Simulation summary

Q: What does rev-vdW-DF2 give for the band of the O-H stretch of weakly hydrogen-bonded OH bonded to Mo and Si (one mode per cell) at the reacting site after the step O-MoOCl3* + H → O-MoOCl2* + HCl (earlier: MoOCl4 binds at O-H and loses Cl as HCl) on (101) surface of α-cristobalite SiO2 with 4.9 Q³ silanols/nm² (lateral cell size 1.6 nm²) (remark: the product may have lower forms)?
A: The mean bond length ⟨r⟩ of the stretching bonds is 0.986 angstrom.